Simulation summary

1. an O vacancy with added 2 F near the interface of Si4O5N2 on Si(001), 0.3 Å into the amorphous Si4O5N2 from interface 1: hybrid DFT (HSE06) (remark: one site in one model; not checked against measurements) binding energy of 2 F relative to free atoms (positive = bound), in charge state 0 before and after 9.79 eV, binding energy (positive if bound) relative to 2 free F atoms (Fermi level at the VBM of Si) 9.79 eV, binding energy (positive if bound) relative to 2 free F atoms (Fermi level at mid-gap of Si) 9.79 eV, binding energy (positive if bound) relative to 2 free F atoms (Fermi level at the CBM of Si) 9.79 eV
2. gaseous LaOF⁺, doublet, cation of: fluorooxolanthanum: ωB97X-D3(BJ) stockholder (Hirshfeld) charge on La 1.57 e, stockholder (Hirshfeld) charge on O -0.27 e, stockholder (Hirshfeld) charge on F -0.30 e, unpaired spin population on lanthanum from Hirshfeld analysis 0.05, unpaired spin population on oxygen from Hirshfeld analysis 0.94, unpaired spin population on fluorine from Hirshfeld analysis 0.01
3. SiO2 on Si(001) under 1.5% biaxial tension, Si atom (bonded to 4 O at 1.62 to 1.64 Å; 5.4 Å from the defect's centre; 4.0 Å into the amorphous SiO2 from the interface) at interstitial H (charge +1; 4.7 Å into the amorphous SiO2 from the interface) in a stack: hybrid DFT (HSE06) (remark: one small model of the interface) q_IAO(Si) in the ground state 1.86 e
4. antiparallel bilayer of HfSe2 on GaSe with its upper layer shifted 5/12 of the cell's long diagonal from AbbA AcB stacking, sites lettered from the bottom, anions in capitals, strained to a common lattice, AbbA BaC is at 1/3: r2SCAN+rVV10 (remark: not checked against measurements) stacking energy relative to AbbA BaC 5.54 meV per unit cell, vdW gap d_vdW (atomic plane to atomic plane) 3.327 Å, ΔV (top vacuum − bottom vacuum) -21.3 mV
5. hydroxylated monoclinic ZrO₂(1̄11) surface (4.5 bridging OH/nm²), N atom (in C6H18N3Zr; bonded to 2 C and Zr) of the adsorbed product of the step O-H* + Zr(NMe2)4 → O-Zr(NMe2)3* + HNMe2, 0.75 nm⁻² coverage: PBEsol ΔSCF on r2SCAN+rVV10 geometries (remark: not checked against measurements; the product may have lower forms) N 1s binding energy shift with respect to N bound to 2 C and one Zr in gas-phase TDMAZr -0.55 eV
6. HCN on Cu(111): optB88-vdW//rev-vdW-DF2 (remark: the same calculation in rev-vdW-DF2 missed its lab check) adsorbate binding energy (negative = attractive) -0.37 eV, formation energy taking CH₄(g), NH₃(g) and H₂(g) as reference states 2.73 eV
7. clean rhodium (111) surface, reaction N2H4 → NHNH2* + H* (dissociative adsorption), A = 0.99 nm² per surface cell: transition-state theory on rev-vdW-DF2//r2SCAN+rVV10 (remark: r2SCAN+rVV10 missed its lab check on barriers; its electronic state is in doubt; r2SCAN+rVV10's magnetism here may be an artefact) log10[k(100 °C)/s⁻¹], starting from the adsorbed state 4.4, log10[k(200 °C)/s⁻¹], starting from the adsorbed state 6.2, log10[k(300 °C)/s⁻¹], starting from the adsorbed state 7.4, log10[k(400 °C)/s⁻¹], starting from the adsorbed state 8.2
8. gaseous RhH2F, name: fluorodihydridorhodium: r2SCAN-D4//ωB97X-D3(BJ) (remark: not checked against measurements) VDE (anion) 2.68 eV
9. amorphous InGaZnO_x (In/Ga/Zn molar ratio 1/2/1), O atom (bonded to 1 In, 2 Ga and 1 Zn; 3.80 Å from the defect) at an O vacancy (charge 0; the missing O was bonded to 1 In, 1 Ga and 1 Zn; nearest metals Ga at 1.6 Å, Zn at 1.8 Å, In at 2.0 Å, Zn at 3.4 Å and Ga at 3.5 Å): LAK on r2SCAN geometries (remark: such values missed their lab check; a learned potential made the glass) C_Q(¹⁷O) 4.09 MHz
10. orthorhombic Pca21 ZrO₂ in which La atoms clustered next to one another take 12.5% of the metal sites and 3.12% of the O atoms are removed to balance the charge, Zr₂₈La₄O₆₂ supercell, zero stress: DFT (PBEsol) (remark: the polar phase is strongly distorted) mean static dielectric constant at fixed strain 37.2, long-axis (a) static dielectric constant, strain-clamped 28.8, ε22^S (static) 32.1, static dielectric constant along the polar c axis at fixed strain 50.6
11. gas-phase reaction Al(iBu)3 + HF → Al(iBu)2F + isobutane: PBE0-D3(BJ) absolute value of the TS imaginary frequency 312 1/cm, F-H distance of the breaking bond at the TS 1.016 Å, Al-C distance of the breaking bond at the TS 2.063 Å, RTS(C-H) for bond formation 1.684 Å, RTS(Al-F) for bond formation 2.025 Å
12. Cl substituting for Al at the Σ11 (113)[1-10] symmetric tilt grain boundary in L12 Al3Sc, 0.9 solute atoms per nm²: PBEsol + Landauer transport (remark: the same calculation in r2SCAN missed its lab check on pure metals' clean boundaries; may not be converged) additional specific resistance due to the solute 0.040 fΩ m², resistance-area product 1.76 fΩ m², mean electron reflectance 50.3 %, Landauer conductance per unit area 0.2859 ×10¹⁵ S/m²
13. aqueous-phase deprotonation reaction [La(H₂PO₄)(H₂O)₈]²⁺ → [La(HPO₄)(H₂O)₈]⁺ + H⁺, ligand, in any protonation state: phosphate: r2SCAN-D4/SMD//B3LYP-D4 with no outer waters and a literature proton hydration energy (remark: the same calculation in ωB97M-V/SMD missed its lab check; the method's mean absolute error on like measurements is 4.0 log units) acid ionization constant (pK_a) at 25 °C 4.6
14. Mn at the (101̄3)[12̄10] symmetric tilt grain boundary in hcp Ru, substitutional solute on the Ru site, 2.25 atoms nm⁻²: PBEsol + Landauer transport (remark: the same calculation in r2SCAN missed its lab check on pure metals' clean boundaries; the functionals differ widely on the added resistance; what a magnetic solute adds depends strongly on the functional; may not be converged) spin-up resistance-area product 0.688 fΩ m², specific resistance, ↓ spin channel only 0.752 fΩ m²
15. Mo(CO)₆ on the clean, siloxane-closed (0001) surface of α-quartz SiO₂, molecular adsorbate, areal density 0.70 nm⁻²: rev-vdW-DF2//r2SCAN+rVV10 (remark: not checked against measurements) electronic adsorption energy ΔE_ads, exothermic negative -0.30 eV
16. otherwise H-terminated Si(001)-2×1, band of the B-Cl stretch of Cl bonded to B (mixed with the Si-B stretch of B bonded to two Cl and Si; one mode per cell) at the reacting site after the step BCl3(g) → BCl2* + Cl* (at the two atoms of one dimer (bare Si and bare Si)), in-plane cell area of 2.4 nm²: rev-vdW-DF2 (remark: the product may have lower forms) harmonic wavenumber 836 1/cm